Simulation summary

With hybrid DFT (HSE06), we obtain for Cr2SbTe6 (P-31m) (remark: not the ground state; doubtful: it includes the strain energy of another functional's geometry) an E_f of -0.24 eV per atom. Calculations on the Ga3NiSn2Y3(10-10) surface (P-62m, no. 189) (12.4 Å slab) with SOGGA yield an electron work function of 3.39 eV. Calculations on Pt4Rh3Ru2 (C2/m, no. 12) with BEEF-vdW yield an electronic density of states near the Fermi level (within about 0.2 eV) of 1.304 states/eV per atom. Calculations on a Hg atom occupying a Li lattice site (9-fold site) in hexagonal Li3Sb (x_Hg = 4.17%) with DFT (PBEsol) (remark: doubtful) yield a net μ_spin per cell of 0.177 μB and a maximum atom-resolved spin moment of 0.024 μB. With BEEF-vdW, we obtain for a Bi atom occupying a Te lattice site in AlGaSTe (P3m1, no. 156) (1 in every 9 substituted) (remark: doubtful: the moment doesn't fit the electron count, so bands are partly filled on this k-mesh) a net μ_spin per cell of 0.553 μB and a maximum atom-resolved spin moment of 0.100 μB. Calculations on a neutral W vacancy (site 3 of 6) in NbTaW14 (Cmmm, no. 65) (32 atoms/cell) with r²SCAN+SOC yield an electronic density of states near the Fermi level (within about 0.4 eV) of 0.440 states/eV per atom. With DFT (PBEsol), we obtain for the AsGa3InP3(11-20) surface (R3m, no. 160) (9.9 Å slab) a γ_surf of 0.66 J/m². Calculations on the CuS2Y(11-20) surface (P3m1, no. 156) (3.9 Å slab) with GW (G₀W₀@PBE) yield a calculated band-gap energy of 3.65 eV.